First-principles data

Q: What does r²SCAN give for ZrTiAs2 in P-3m1?
A: The formation energy is -1.16 eV/atom.

Task: estimate the optB86b-vdW result for cubic CuBC4N4 in P-43m.
Answer: formation energy 0.21 eV/atom

Q: What does r²SCAN give for tetragonal CoPtSn4 in P4/mmm?
A: The formation energy is -0.20 eV/atom.

Q: What does HSE give for trigonal GaAl2P3 in P3m1?
A: The formation energy is -0.66 eV/atom.

Task: estimate the r²SCAN+U result for rhombohedral BaNi4O8 in R-3m.
Answer: formation energy -1.25 eV/atom

Q: What does r²SCAN give for β-Sr2SiO4 in P21/c?
A: The formation energy is -3.30 eV/atom.
Measurements on it find a formation enthalpy of -2329 kJ/mol, or -3.448 eV/atom (monoclinic).

Task: estimate the HSE result for rhombohedral CsScTe2 in R-3m.
Answer: formation energy -1.43 eV/atom

Task: estimate the r²SCAN+rVV10 result for Be5Te3Se2 in C2.
Answer: formation energy -0.63 eV/atom

Q: What does r²SCAN give for tetragonal Fe4CoSi in P4/mmm?
A: The formation energy is -0.16 eV/atom.

Task: estimate the HSE result for defect chalcopyrite ZnGa2Te4.
Answer: formation energy -0.50 eV/atom

Q: What does r²SCAN give for rhombohedral UHfNb2C4 in R3m?
A: The formation energy is -0.67 eV/atom.

Q: What does r²SCAN give for rhombohedral Na2Sr2Ag15 in R-3m?
A: The formation energy is -0.13 eV/atom.

Task: estimate the r²SCAN+D4 result for Nd(C4H10O4)Cl3·6H2O in P-1.
Answer: formation energy -1.03 eV/atom

Q: What does r²SCAN give for Y11Ta5O28 in C2/m?
A: The formation energy is -3.62 eV/atom.

Q: What does r²SCAN+rVV10 give for monoclinic SbO(PO4) in C2/c?
A: The formation energy is -1.98 eV/atom.

Q: What does HSE give for Na6ZnO4 in P63mc?
A: The formation energy is -1.31 eV/atom.

Task: estimate the r²SCAN0 result for orthorhombic Zn2AuF5 in Cmcm.
Answer: formation energy -2.10 eV/atom

Task: estimate the GGA-PBEsol result for cubic HfSn in P213.
Answer: formation energy -0.34 eV/atom

Task: estimate the r²SCANh result for tetragonal Zn2SnGeP4 in I-4.
Answer: formation energy -0.29 eV/atom

Q: What does r²SCAN give for orthorhombic Sr3Ir in Pnma?
A: The formation energy is -0.17 eV/atom.

Task: estimate the r²SCAN result for trigonal La3Ga5SnO14 in P3.
Answer: formation energy -2.65 eV/atom

Q: What does HSE give for tetragonal Mg3Hg2Se5 in I-4m2?
A: The formation energy is -0.97 eV/atom.

Task: estimate the r²SCAN+rVV10 result for orthorhombic MgZnTe2 in Pmn21.
Answer: formation energy -0.77 eV/atom

Q: What does r²SCAN+rVV10 give for trigonal RbPSe3 in P3121?
A: The formation energy is -0.65 eV/atom.

Q: What does r²SCAN+rVV10 give for tetragonal MgCdTe2 in I-42d?
A: The formation energy is -0.77 eV/atom.

Task: estimate the r²SCAN result for Zn2SiO4-III.
Answer: formation energy -2.25 eV/atom
In experiments on Zn2SiO4 (willemite, R-3), the formation enthalpy is -1645 kJ/mol (298 K).

Task: estimate the r²SCAN result for orthorhombic Cd2ZnSe3 in Imm2.
Answer: formation energy -0.79 eV/atom

Task: estimate the r²SCAN result for hexagonal Lu2Se in P63/mmc.
Answer: formation energy -1.18 eV/atom

Q: What does r²SCAN+rVV10 give for orthorhombic UHf4N6 in Cmcm?
A: The formation energy is -1.95 eV/atom.

Task: estimate the r²SCAN+rVV10 result for Tc2N in P63/mmc.
Answer: formation energy -0.26 eV/atom

Q: What does r²SCAN give for Ge2WO5 in P21/c?
A: The formation energy is -1.74 eV/atom.

Q: What does r²SCAN give for D03 TaW3?
A: The formation energy is -0.09 eV/atom.